DFT results

Formula & Symmetry & Functional & Result \\
\hline
Li₇Ni₅O₁₂ & C2 & r2SCAN+U & m*_DOS (electrons) 10 m_0; 300 K effective density of conduction-band states NC 8.4e+20 cm⁻³; spacing of the two lowest conduction bands in the spin channel of the CBM 0.21 eV; hole effective mass 8.2 m_0; valence-band density-of-states effective mass 13 m_0; effective density of states for holes at T = 300 K 1.2e+21 cm⁻³ \\
monoclinic L-histidine (C₆H₉N₃O₂) & - & r2SCAN+rVV10 & m*_DOS (electrons) 4.5 m_0; 300 K effective density of conduction-band states NC 2.4e+20 cm⁻³; ΔE to next CB 0.01 eV; hole effective mass 3.7 m_0; valence-band density-of-states effective mass 4.2 m_0; effective density of states for holes at T = 300 K 2.2e+20 cm⁻³ \\
O₂V & C2/m & r2SCAN+U & m*_DOS (electrons) 1.8 m_0; 300 K effective density of conduction-band states NC 6.3e+19 cm⁻³; spacing of the two lowest conduction bands in the spin channel of the CBM 0.30 eV; separation between Ec↑ and Ec↓ 0.72 eV; hole effective mass 1.3 m_0; valence-band density-of-states effective mass 1.0 m_0 \\
LiAgTcF6 & P-31c & r2SCAN & m*_DOS (electrons) 34 m_0; 300 K effective density of conduction-band states NC 5e+21 cm⁻³; spacing of the two lowest conduction bands in the spin channel of the CBM 0.05 eV; hole effective mass 12 m_0; valence-band density-of-states effective mass 15 m_0; effective density of states for holes at T = 300 K 1.4e+21 cm⁻³ \\
Cs₂F₁₂KSc₃ & R3̄m & r2SCAN & m*_DOS (electrons) 11 m_0; 300 K effective density of conduction-band states NC 9e+20 cm⁻³; ΔE to next CB 0.00 eV; hole effective mass 18 m_0; valence-band density-of-states effective mass 22 m_0; effective density of states for holes at T = 300 K 2.6e+21 cm⁻³ \\
K₂Na₂NpO₄ & C2/m & r2SCAN & m*_DOS (electrons) 0.81 m_0; 300 K effective density of conduction-band states NC 1.8e+19 cm⁻³; spacing of the two lowest conduction bands in the spin channel of the CBM 1.15 eV; valence-band density-of-states effective mass 24 m_0; effective density of states for holes at T = 300 K 3e+21 cm⁻³; splitting between the top valence band and the next same-spin band 0.07 eV \\
Al₂As₂Fr₂O₇ & Imm2 & r2SCAN & m*_DOS (electrons) 1.5 m_0; 300 K effective density of conduction-band states NC 4.6e+19 cm⁻³; ΔE to next CB 0.99 eV; hole effective mass 6.4 m_0; valence-band density-of-states effective mass 13 m_0; effective density of states for holes at T = 300 K 1.2e+21 cm⁻³ \\
Bi₂O₃ & Fdd2 & r2SCAN & m*_DOS (electrons) 2.6 m_0; 300 K effective density of conduction-band states NC 1.1e+20 cm⁻³; ΔE to next CB 0.09 eV; hole effective mass 1.1 m_0; valence-band density-of-states effective mass 1.3 m_0; effective density of states for holes at T = 300 K 3.6e+19 cm⁻³ \\